amorphous WO3 with 4.1 OH per nm² (a model of tungsten's native oxide), reaction Ru(EtCp)2 → Ru(EtCp)* + EtCp* (Ru(EtCp)2 = bis(ethylcyclopentadienyl)ruthenium), 1.46 nm² cell by HSE06-D3(BJ)//r2SCAN+rVV10 (remark: r2SCAN+rVV10 missed its lab check on barriers; a higher saddle may lie on the way; one patch of a glass that a learned potential made; the saddle covers only part of the step) => surface reaction barrier starting from the adsorbed state 2.88 eV, apparent barrier (transition state vs. separated reactants) 1.63 eV
gaseous Ti(C5H5)(C3H3N2)Cl2 (C3H3N2 has SMILES c1cn[n-]c1), from the crystal with space group Pbca, 8 formula units per primitive cell by rev-vdW-DF2 => dipole moment 4.88 D, mean Ti-Cl bond length 2.263 Å, mean Ti-N bond length 2.044 Å, mean Ti-C bond length 2.372 Å